crystal	symmetry	system	theory	remark	calculated energy gap [eV]
BiY3O4Se2	Amm2	+1% (010) biaxial strain, out-of-plane dimension fixed	PBE0@PBE	doubtful: the k-points may have missed a band edge, or a crossing of bands	3.26